r2SCAN predicts that Cs2Rh4SiAs3 (Amm2) has a bulk elastic modulus of 52 GPa.
r2SCAN predicts that MnCo3Al2 (P4/mmm) has a largest site-resolved magnetic moment of 3.17 Bohr magnetons, a magnetization of 0.00 T, an absolute value of the spin polarization at EF of 0.00 % and a ferromagnetic stabilization energy relative to the lowest competing magnetic order of -5 meV per magnetic atom.
HSEsol gives wurtzite-derived Zn2SbN3 a magnetic moment of 0.00 Bohr magnetons per atom.
r2SCAN gives Sc2Si2O7 (P43212) an optical dielectric constant calculated with r2SCAN of 3.58.
HSE06 predicts that GdFeO3-type BaZrS3 has a computed direct band gap of 1.80 eV. Experiment gives it a band gap of 1.73 eV (perovskite, direct, UV-Vis and photoluminescence).
r2SCAN predicts that MgBeSiO4 (R3) (spin-unpolarized) has a crystal density of 2.85 g/cc and a crystal binding energy relative to isolated atoms of 6.10 eV per atom.
r2SCAN predicts that the (001) surface of ThCoGa (C2/m) (no spin) has a specific surface energy of 1.25 J/m².
GW (G₀W₀@r2SCAN) gives BeSiN2 (P212121) a computed band gap Eg of 7.86 eV.
r2SCAN gives the (001) surface of BaTiN2 (P4/nmm) a NH3 adsorption energy ΔE_ads in the molecular state from r2SCAN of -0.46 eV.
r2SCAN gives Ru5Rh7 (P3m1) a crystal density of 12.44 g/cc, an E_compound − E_competing phases of 8 meV per atom, a crystal binding energy relative to isolated atoms of 5.80 eV per atom and an electronic density of states at the Fermi level N(EF) of 1.08 per eV per atom.
r2SCAN+rVV10 predicts that Cs2In2SiP4 (Ibam) has a formation energy per atom of -0.51 eV per atom.
r2SCAN+rVV10 predicts that Ca3Al2As4 (C2/c) has a mean atomic volume of 23.9 Å^3/atom.
RPA, on RPBE's structures predicts that the PtGa (10-10) surface (P63/mmc) (sites: 2) has an adsorption energy of CO in the random phase approximation of -0.13 eV.
r2SCAN gives Y3Al4Si5 (R-3m) a formation energy per atom of -0.48 eV per atom.
r2SCAN gives KSc2NbS4 (P2/c) a formation energy per atom of -1.71 eV per atom.
r2SCAN predicts that the Sr3NTe (211) surface (Pm-3m) has a work function φ of 2.50 eV.
r2SCAN gives Nb2ReRuAu2 (P4mm) a modulus of rigidity of 66 GPa and an E of 177 GPa.
r2SCAN predicts that MnN (P63/mmc) has a crystal density of 6.19 g/cc, an E_compound − E_competing phases of 54 meV per atom, a crystal binding energy relative to isolated atoms of 4.54 eV per atom and an electronic density of states at the Fermi level N(EF) of 0.26 per eV per atom.
r2SCANh predicts that ZnSc2O4 spinel has a computed band gap Eg of 4.62 eV.
r2SCAN gives Ni6GaTe2 (Cmmm) a magnetic moment of 0.00 Bohr magnetons per atom.
r2SCAN gives Zr3B2N2 (R-3m) a mean atomic volume of 11.3 Å^3/atom.
r2SCAN gives NbAl (Cmmm) a bulk elastic modulus of 154 GPa.
r2SCAN predicts that Mg2AlGe2P5 (P21) has a modulus of rigidity of 37 GPa and an E of 96 GPa.
HSE06 predicts that SiC (P6cc) has a computed band gap Eg of 3.55 eV. Measurements on SiC (4H, P63mc) find a band gap of 3.2 eV (298 K).
HSEsol predicts that Sr5V3O13 (P-6) has a mean atomic volume of 15.1 Å^3/atom.
HSE06 gives Ga8Ti8O27S (P1) a formation energy per atom of -2.52 eV per atom.
HSE06 gives BaSnTeO6 (P312) a computed direct band gap of 4.65 eV and a computed electronic band gap Eg with SOC included of 4.56 eV.
r2SCAN+rVV10 predicts that Y3AlBr3 (Pm-3m) has a formation energy per atom of -1.36 eV per atom.
r2SCAN gives ScHfN (R3m) a mean atomic volume of 15.2 Å^3/atom.
HSE06 predicts that Cs4HfTiAs4 (I222) has a computed direct band gap of 1.03 eV and a computed electronic band gap Eg with SOC included of 1.02 eV.
r2SCAN+U predicts that CuAl2O4H (R-3m) has a mean atomic volume of 8.8 Å^3/atom.
r2SCAN+rVV10 gives SbO(AsO4) (Pnma) an electron effective mass for density of states calculations of 0.34 m_0, a hole density-of-states effective mass of 6.59 m_0, a smallest vertical gap to the next band up among states near the conduction band edge of 1.93 eV, a lightest principal electron mass of 0.30 m_0, a maximum directional electron effective mass of 0.41 m_0 and an abs(Ec↑ − Ec↓) of 0.00 eV.